First-principles data

When orthorhombic CdPbSe$_{2}$ (Pmc2$_{1}$) is calculated with PET-OMAD-S (machine-learned potential), the ΔE$_{f}$ is -0.44 eV/atom.
When monoclinic Cs$_{3}$F$_{4}$Fr$_{3}$H$_{2}$ (C2/m) is calculated with r²SCAN+SOC (remark: doubtful: it includes the strain energy of another functional's geometry), the ΔE$_{f}$ is -1.95 eV/atom.
We ran LDA on monoclinic Al$_{2}$Ir (C2/m) (remark: doubtful: it includes the strain energy of another functional's geometry) and found that its ΔE$_{f}$ is -0.56 eV/atom.
We ran PBEsol on GaBNSb (Pmc21) and found that its ΔE$_{f}$ is -0.04 eV/atom.
When rhombohedral HfLaP$_{2}$ (R-3m) is calculated with PBEsol, the ΔE$_{f}$ is -1.46 eV/atom.
We ran AM05 on tetragonal GaY$_{2}$Zn (P4/mmm) (remark: doubtful: it includes the strain energy of another functional's geometry) and found that its ΔE$_{f}$ is -0.49 eV/atom.
We ran HSE06 on tetragonal HgTe$_{5}$Zn$_{4}$ (I-4m2) and found that its ΔE$_{f}$ is -0.54 eV/atom.
When triclinic O$_{12}$SbSn$_{2}$Ta$_{3}$ (P1) is calculated with r²SCAN, the ΔE$_{f}$ is -2.43 eV/atom.
When monoclinic In$_{4}$Rb$_{3}$Se$_{4}$Tl (Cm) is calculated with HSE06, the ΔE$_{f}$ is -0.77 eV/atom.
We ran PBEsol on rhombohedral Br$_{6}$HfMn (R-3) and found that its ΔE$_{f}$ is -1.24 eV/atom.
When CaZnO2 (Cmcm) is calculated with rev-vdW-DF2 (remark: doubtful: it includes the strain energy of another functional's geometry), the ΔE$_{f}$ is -2.33 eV/atom.
When Ti2MoB2 (P4/mbm) is calculated with rev-vdW-DF2, the ΔE$_{f}$ is -0.70 eV/atom.
We ran PBEsol on Mg3Hg2Se5 (R3m) and found that its ΔE$_{f}$ is -0.80 eV/atom.
We ran RPA@r²SCAN on trigonal AsSbZn (P3m1) and found that its ΔE$_{f}$ is 0.08 eV/atom.
We ran PBEsol on trigonal CaLa (P-3m1) and found that its ΔE$_{f}$ is 0.05 eV/atom.
We ran r²SCAN+SOC on tetragonal CaIn$_{5}$Pt (P4/mmm) and found that its ΔE$_{f}$ is -0.50 eV/atom.
We ran LDA on tetragonal CuGaTe$_{4}$Zn$_{2}$ (I-42m) and found that its ΔE$_{f}$ is -0.33 eV/atom.
When triclinic Al$_{2}$O$_{3}$S$_{3}$Si$_{2}$ (P1) is calculated with optB88-vdW (remark: doubtful: it includes the strain energy of another functional's geometry), the ΔE$_{f}$ is -1.86 eV/atom.
When NaCuHgSiSSe3 (P1) is calculated with HSE06, the ΔE$_{f}$ is -0.59 eV/atom.
When Mn2NiAl3 (P4/mmm) is calculated with r²SCAN (remark: doubtful), the ΔE$_{f}$ is -0.44 eV/atom.
We ran LDA on LiYAuAl (F-43m) and found that its ΔE$_{f}$ is -0.71 eV/atom.
When tetragonal Ge$_{2}$NbTiZr$_{2}$ (P-4m2) is calculated with HSE06 (remark: doubtful: it includes the strain energy of another functional's geometry), the ΔE$_{f}$ is -0.84 eV/atom.
When tetragonal CuGa$_{4}$Pt (P4/mmm) is calculated with vdW-DF-cx (remark: doubtful: it includes the strain energy of another functional's geometry), the ΔE$_{f}$ is -0.32 eV/atom.
When tetragonal Al$_{3}$CuRu$_{2}$W$_{2}$ (P4mm) is calculated with PET-MAD-S 1.6 (machine-learned potential), the ΔE$_{f}$ is -0.01 eV/atom.